Simulation summary

Cu2Sr2SSeF2 in P4mm, No. 99
functional: HSE
calculated largest spacing between adjacent energy levels near the Fermi level: 2.692 eV
calculated HOMO-LUMO gap: 2.692 eV

Pt2Si3 in P6_3/mmc, No. 194, Pt-site Au, substituted fraction x = 1/16
functional: mBEEF
electronic DOS in a window of about ±0.4 eV centered on the Fermi energy: 0.278 states/eV per atom

In4Ag5Au3 in P3m1, No. 156, neutral Au antisite on the Ag site (next to 6 Ag and 6 In), calculated in a cell of 48 atoms
functional: r²SCAN
electronic DOS in a window of about ±0.4 eV centered on the Fermi energy: 0.284 states/eV per atom

CdSnAsSb in Cc, (010) surface, 17.9 Å film
functional: HLE16
IP: 5.90 eV